Computed values

We ran r²SCAN+rVV10 on the WSe2(0001)/CaPdF6(01-12) interface and found that its work of separation is 0.250 J/m², its shortest distance across is 2.87 Å and its interface dipole is -1.59 eV. We ran r²SCAN+rVV10 on a bilayer with HfS2 on top of WSTe (remark: unreliable, as it has next to no gap) and found that its binding energy is 16.8 meV/Å², its spacing is 3.62 Å and its interface dipole is 0.638 eV. When F-43m GaP(110) on P4mm BaTiO3(100) is calculated with r²SCAN+rVV10 with HSE06 band edges, the valence offset (film less substrate) is 2.14 eV and the conduction offset (film less substrate) is 1.07 eV. When the Mo3Te4(01-12)/Cu(110) interface, lattice match 2 is calculated with r²SCAN+rVV10, the work of separation is 1.23 J/m², the shortest distance across is 2.47 Å and the contact potential is 0.712 eV. We ran r²SCAN+rVV10 with HSE06 band edges on ErNiSb(110) with a KCl(110) overlayer, lattice match 2 (remark: 4f levels left out) and found that its valence offset (film less substrate) is -5.60 eV and its conduction offset (film less substrate) is 0.598 eV. When a bilayer with SnSb2Te4 on top of BiBrTe is calculated with r²SCAN+rVV10 with HSE06 band edges, the electron barrier from the lower sheet into the upper is 0.0931 eV. When the (001) surface of TbCr2Si2C (P4/mmm) is calculated with r²SCAN, the surface energy is 1.75 J/m². We ran r²SCAN+rVV10 on a film of W(110) on Ta2C(0001) and found that its work of separation is 5.92 J/m², its work of adhesion (at most twice the metal's surface energy) is 5.92 J/m², its contact angle is 59.1 degrees and its spacing is 2.41 Å.